Calculated properties

Crystal	Symmetry	Case	Functional	Calculated lowest direct band-gap energy E$_{dir}$ [eV]
CuAsC$_2$O$_6$	R$\bar{3}$, no. 148	-	PBE+D3(BJ)	0.960
NaO	Immm	-3.6% biaxial strain in the (010) plane	GW (G₀W₀@PBE)	5.261
SnSiO$_4$	Cmmm, no. 65	-	GW (G₀W₀@PBE)	4.138
Au$_2$BiAsO$_8$	C2, no. 5	ε_[100] = +2%, uniaxial	HSE06@PBE	2.518